First-principles data

single Sb adatom on clean Si(100)-p(2×2) with buckled dimers by transition-state theory on PBEsol with r2SCAN+rVV10's prefactor (remark: the same calculation in r2SCAN+rVV10 missed its lab check on barriers; the search for paths was incomplete; the adatom is metastable, as it's lower once it enters or rearranges the surface) → rate per path of hopping in the easiest direction (25 °C) 8800 s⁻¹, rate per path of hopping in the easiest direction (100 °C) 410000 s⁻¹, rate per path of hopping in the easiest direction (250 °C) 3.3e+07 s⁻¹, rate per path of hopping in the easiest direction (400 °C) 3.7e+08 s⁻¹
amorphous In-Ga-Zn-O (In:Ga:Zn = 1:1:4), Zn atom (bonded to 3 O; to 4 O without the defect; 1.90 Å from the defect) at an O vacancy (charge 0; the missing O was bonded to 4 Zn; nearest metals Zn at 1.6 Å, Zn at 1.9 Å, Zn at 1.9 Å, Zn at 3.0 Å and In at 3.6 Å) by LAK on r2SCAN geometries (remark: such values missed their lab check; a learned potential made the glass) → quadrupole coupling C_Q of ⁶⁷Zn -8.0 MHz
otherwise clean AlN(10-10), reaction B(C2H5)3(g) + NH2* → NH(B(C2H5)2)* + C2H6(g) (exchange with a surface group; the two bonds swap partners) at a surface Al atom, a neighbouring N bears H, 1.23 nm² cell by rev-vdW-DF2//r2SCAN+rVV10 (remark: not checked against measurements) → activation barrier (from the adsorbed state) 1.86 eV, transition-state energy (relative to the separated reactants) 0.09 eV, reverse barrier (from the adsorbed products) 2.27 eV
m-O2Zr, Co_Zr center, charge -2, spin 3/2, about C1 symmetry, nucleus: O with 2 Zr at 1.99 to 2.01 Å and 1 Co at 2.16 Å, 2.16 Å from the atom with the most spin by HSE → isotropic ¹⁷O hyperfine coupling a -10.1 MHz, axial ¹⁷O hyperfine coupling b (A∥ = a + 2b) -2.59 MHz, quadrupole coupling eQVzz/h of ¹⁷O -0.42 MHz, field-gradient asymmetry η 0.47, net spin on the atom (in its Voronoi cell) 0.038 electrons, net s spin on the atom (in its PAW sphere) 0.004 electrons
chd (1,3-cyclohexadiene) adsorbed on Ir(100), 1.86 nm² cell, chd: 1,3-cyclohexadiene by RPBE//rev-vdW-DF2 (remark: not checked against measurements) → mean adsorption energy per adsorbate (negative if bound) (0.5 per nm²) -1.40 eV, mean adsorption energy per adsorbate (negative if bound) (1.1 per nm²) -1.35 eV, mean adsorption energy per adsorbate (negative if bound) (1.6 per nm²) -1.29 eV, mean adsorption energy per adsorbate (negative if bound) (2.1 per nm²) -1.23 eV, mean adsorption energy per adsorbate (negative if bound) (2.7 per nm²) -1.05 eV
Cl-covered Si0.5Ge0.5(100) surface (2×1, 1 Cl on each dimer atom), etch step (*Si)SiCl3 → *SiCl + SiCl2(g) (SiCl2 leaving; once the site has reacted with 2 HCl), at the Si coordinated before reaction to three Cl (2.04, 2.04, 2.04 Å) and one Si (2.38 Å), the 2.04 Å and 2.38 Å bonds breaking, 1.22 nm² cell by rev-vdW-DF2//r2SCAN+rVV10 (remark: not checked against measurements; includes the strain of a crowded layer; may include the relief of strain in an etched pit; one random arrangement of the alloy) → reaction energy (to the adsorbed products, before desorption) 0.99 eV
interstitial boron just below the Co/Si-terminated (110) surface of CoSi2, areal boron concentration 1.2 nm⁻², lowest-energy configuration with the atom 2.15–4.3 Å below the surface by BEEF-vdW on rescaled rev-vdW-DF2 geometries (remark: the same calculation in rev-vdW-DF2 missed its lab check on pure metals) → absorption energy (B taken from gaseous BH3 minus 3/2 H2, negative if exothermic) 0.68 eV, energy relative to B on the surface 0.75 eV
amorphous In-Ga-Zn-O (In:Ga:Zn = 4:2:3), Zn atom (with a share of the trapped electrons; neighbours O at 1.91, 1.98 and 2.33 Å; nearest metal Ga at 2.50 Å; 1.72 Å from the defect) at an O vacancy (charge 0; the missing O was bonded to 1 In, 1 Ga and 2 Zn; nearest metals Ga at 1.5 Å, Zn at 1.7 Å, Zn at 2.1 Å, In at 2.4 Å and Zn at 3.4 Å) by LAK on r2SCAN geometries (remark: such values missed their lab check; a learned potential made the glass; the sign means little, as η is near 1) → quadrupole coupling C_Q of ⁶⁷Zn 29.7 MHz, field-gradient asymmetry η 0.92
amorphous gallium-zinc oxide (5:1 Ga:Zn), O atom (bonded to 2 Ga and 2 Zn at 1.85 to 2.13 Å), quenched structure 6, no defects by LAK on r2SCAN geometries (remark: such values missed their lab check; a learned potential made the glass) → quadrupole coupling C_Q of ¹⁷O 3.48 MHz
amorphous In2O3, O atom (bonded to 4 In; 3.43 Å from the defect) at interstitial H (charge +1; as a hydroxyl; nearest metals In at 2.7 Å, In at 2.7 Å, In at 2.7 Å, In at 3.2 Å and In at 3.8 Å) by r²SCAN (remark: such values missed their lab check; a learned potential made the glass; the structure isn't a minimum in HSE06) → quadrupole coupling C_Q of ¹⁷O 2.69 MHz, field-gradient asymmetry η 0.70
SiO2(101) (α-cristobalite, 4.9 single silanols/nm²), band of the rock of CH3 bonded to C (mixed with the C-C stretch of CH3 bonded to C; 2 modes per cell) at the reacting site after the step O-H* + Ru(EtCp)(dmpd) → O-Ru(EtCp)* + Hdmpd (dmpd = 2,4-dimethylpentadienyl), supercell cross-section 1.6 nm² by r2SCAN+rVV10 (remark: such values missed their lab check in r2SCAN+rVV10; the product may have lower forms) → harmonic wavenumber of the band's lowest mode 1069 cm-1, harmonic wavenumber of the band's highest mode 1093 cm-1
free pair of neutral technetium and rhenium atoms, lowest-energy state found, with respect to the isolated atoms by scalar-relativistic MP2 (remark: not checked against measurements; lacks spin-orbit coupling, which matters here; less sure, as one determinant describes the pair poorly; far from CCSD(T), as second order isn't enough) → interaction energy (1.6 Å apart) 1.135 eV
bare Ru(0001), N atom (bonded to 2 C and Hf, and to Ru of the surface; one of 3 alike) of intact adsorbed Hf(NEt2)4, coverage 0.63 per nm² by r2SCAN+rVV10 → shortest bond length N-C 1.46 Å, longest bond length N-C 1.48 Å, bond length N-Hf 2.16 Å, bond length N-Ru (to the surface) 2.27 Å, height above the adsorbate-free surface's top heavy atom 2.4 Å
amorphous indium-gallium oxide (1:1 In:Ga), In atom (bonded to 5 O at 2.04 to 2.29 Å), quenched structure 5, no defects by LAK on r2SCAN geometries (remark: such values missed their lab check, which had only other elements; a learned potential made the glass) → quadrupole coupling C_Q of ¹¹⁵In 196 MHz
H2O* → OH* + H* on Rh(211) precovered with 1.7 hfac nm⁻², 1.78 nm² cell, hfac: hexafluoroacetylacetonate by optB88-vdW//rev-vdW-DF2 (remark: not checked against measurements; the layer rearranges into a lower form than its reference; the layer has a lower arrangement that the search missed; the search may have missed a lower arrangement of the layer) → reaction energy (each species adsorbed separately) -0.06 eV
hydroxylated α-Al2O3(1-102), with 4.1 terminal OH and 4.1 bridging OH per nm², after replacing 5.8 OH per nm² by Br, 1.22 nm^2 surface supercell by RPBE//r2SCAN+rVV10 (remark: a rebuilt layer, which a real surface needn't reach; the starting surface has a lower form) → shift of the vacuum level from the unmodified surface (against the potential deep in the slab) 2.08 eV